Task: estimate the PET-OMat-S+D3(BJ) (machine-learned potential) result for Lu2CdS4 (Fd-3m).
Answer: longitudinal speed of sound in a polycrystal 4.197 km/s, transverse speed of sound in a polycrystal 2.010 km/s and elastic Debye temperature 234.2 K

Q: What does PBE+D3(BJ) give for SnSbBr (P3m1, trigonal)?
A: The formation energy is -0.21 eV/atom.

Task: estimate the DFT-PBEsol result for LiGeTaO5 (C2/c, monoclinic) (-1.2% uniaxial deformation along [010]).
Answer: longest distance from O to its first shell of neighbours 1.973 Å and mean transverse strain 0.227 %

Q: What does SevenNet-0 (machine-learned potential) give for ordered Fe3Ge0.5Si0.5 (P4/mmm, tetragonal) (+2% equibiaxial strain in (001))?
A: The volume is 11.9 Å³/atom.

Task: estimate the DFT-PBE result for MnPtS2 (C2/m) (remark: doubtful: the gap is so narrow that the bands may be crossed or inverted).
Answer: calculated band gap 0.10 eV

Q: What does PET-OMat-S (machine-learned potential) give for the tungsten chromium oxide W3CrO12 (P4, tetragonal) (remark: without LO-TO splitting)?
A: The highest zone-center phonon frequency is 1002 cm-1.

In experiments on SnTe (Fm-3m), the band gap is 0.18 eV (NaCl type, at L).
Q: What does DFT-HSE06 give for rock-salt SnTe (Fm-3m)?
A: The calculated smallest direct gap is 0.195 eV.

Task: estimate the DFT-PBEsol result for Ga5SbN4As2 (P3m1, trigonal).
Answer: formation energy -0.21 eV/atom